Simulation summary

CH3OH adsorbed on Ru(0001) precovered with 2.9 PF3 per nm², 1.02 nm² cell
functional: optB88-vdW//rev-vdW-DF2
remark: the same calculation in rev-vdW-DF2 missed its lab check on clean surfaces
adsorption energy E_ads (negative = bound): -1.00 eV
shift in adsorption energy vs. the clean surface (positive if weaker): -0.21 eV

adsorption of WCl5 on fluorinated anatase TiO2(101) bearing 5.2 terminal and 5.2 bridging F per nm², associative (non-dissociative) adsorption at 0.86 nm⁻²
functional: RPBE-D3//r²SCAN+rVV10
remark: not checked against measurements; the gap nearly closes, so it's sensitive to the cell and method
adsorption energy (negative if bound): -0.93 eV

Si3H8 adsorbed on Si-terminated PtSi(011) (axes b < a < c) precovered with 3.8 CH2CHCH2 per nm², surface cell area 1.58 nm²
functional: optB88-vdW//rev-vdW-DF2
remark: the same calculation in rev-vdW-DF2 missed its lab check on clean surfaces
adsorption energy E_ads (negative = bound): -0.66 eV
shift in adsorption energy vs. the clean surface (positive if weaker): -0.06 eV

MoO2Br2 on the Si-terminated tetragonal MoSi2(112) surface at an initial Mo coverage of 19.4 atoms/nm², surface cell area 1.24 nm²
functional: r²SCAN+rVV10//rev-vdW-DF2
remark: the same calculation in rev-vdW-DF2 missed its lab check on clean surfaces; the surface itself rearranges; an adsorbed state may be short-lived; it may split as it lands
adsorption energy E_ads (negative = bound): -8.42 eV

SiH3(NMe2) adsorbed on bare ZrN(100), coverage 0.73 per nm², intact
functional: vdW-DF2
remark: the same calculation in r2SCAN+rVV10 missed its lab check
adsorption energy (negative if bound): -1.21 eV

CO on β-Si3N4(0001) (6.0 Cl/nm², 6.0 NH/nm²), associative (non-dissociative) adsorption at 0.67 nm⁻²
functional: ωB97M-V//r²SCAN+rVV10
remark: not checked against measurements
adsorption energy (negative if bound): -0.10 eV

Hf(NMe2)4 adsorbed on GaAs(100)-(2×2), ending in As-S pairs, associative (non-dissociative) adsorption at 0.78 nm⁻²
functional: HSE06-D3//r²SCAN+rVV10
remark: not checked against measurements; a bond of the surface opens
adsorption energy (negative if bound): -1.48 eV

CH3CH2CCH(ads) on CoSi2(110) with Co/Si termination
functional: rev-vdW-DF2
remark: this method missed its lab check
adsorption energy E_ads (negative = bound): -2.63 eV
E_f (vs. CH4(g), H2(g)): 2.85 eV